compound	theory	remark	hole barrier [eV]
CoSi/a-ZrO2	r2SCAN with HSE06 band edges	a learned potential made the glass; doubtful	3.80
PtTi/a-SiO2	r2SCAN with HSE06 band edges	a learned potential made the glass; doubtful	5.22
Ca3Al/a-SiO2	r2SCAN with HSE06 band edges	a learned potential made the glass; doubtful	6.34
Cr/a-Al2O3	r2SCAN with HSE06 band edges	a learned potential made the glass; doubtful	4.18
Ta3Be/a-ZrO2	r2SCAN with HSE06 band edges	a learned potential made the glass; doubtful	3.94
a-PYO4/4H-SiC gate stack	r2SCAN with hybrid band edges	a learned potential made the glass	2.39
AuMg on amorphous ZrO2	r2SCAN with HSE06 band edges	a learned potential made the glass; doubtful	4.30
a-Ta0.6La0.4O2.1/4H-SiC gate stack	r2SCAN with hybrid band edges	a learned potential made the glass	2.42
MnRu on amorphous SiO2	r2SCAN with HSE06 band edges	a learned potential made the glass; doubtful	4.94
a-Si0.7Sc0.3O1.85/GaN gate stack	r2SCAN with hybrid band edges	a learned potential made the glass	1.76
Ag3Ir/a-SiO2	r2SCAN with HSE06 band edges	a learned potential made the glass; doubtful	5.25
Ti3Be on amorphous SiO2	r2SCAN with HSE06 band edges	a learned potential made the glass; doubtful	5.57